Calculated properties

* In2VCS (P-6m2): LDA (remark: doubtful) enthalpy of formation 0.20 eV atom⁻¹
* AlB7As8 (Pmm2, #25): r²SCAN+D3(BJ) enthalpy of formation 0.41 eV atom⁻¹
* scheelite hafnium germanate: SevenNet-0+D3(BJ) (machine-learned potential) enthalpy of formation -2.74 eV atom⁻¹
* ordered CdS0.5Se0.5 (R-3m, #166): optB88-vdW enthalpy of formation -0.64 eV atom⁻¹
* alpha-lanthanum dicarbide: PET-OMat-S (machine-learned potential) enthalpy of formation -0.24 eV atom⁻¹; vs measured: formation enthalpy = -17 kcal/mol (298 K)
* B2NSb (P-6m2, #187): LDA enthalpy of formation 1.53 eV atom⁻¹
* Sc2Ni2SnSe (scandium nickel tin selenide) (R3m, #160): PBE (remark: doubtful: it includes the strain energy of another functional's geometry) enthalpy of formation -0.74 eV atom⁻¹
* Cd2ZnS2Se (P3m1, #156): PBEsol enthalpy of formation -0.62 eV atom⁻¹